Simulation summary

α-cristobalite SiO2(101) with 4.9 single silanols per nm², C atom (in a molecule with no bond to the surface; bonded to 2 H and 2 C) of intact adsorbed EtCOOH, coverage 0.61 per nm² by r2SCAN ΔSCF on r2SCAN+rVV10 geometries (remark: its lab check passed, but had no case like this) => carbon 1s ionisation energy referred to the adsorbate-free surface's vacuum level after calibration against a single measured line 291.12 eV
Ru(0001)-p(2×2)-O (θ = 1/4, hcp sites), C atom (bonded to N and 2 C; 2.8 Å above the adsorbate-free surface's top heavy atom) of intact adsorbed benzotriazole, areal coverage of 0.99 per square nanometer by RPBE ΔSCF on r2SCAN+rVV10 geometries (remark: its lab check passed, but had no case like this) => C 1s BE (vs. E_F, one-point calibration to experiment) 285.68 eV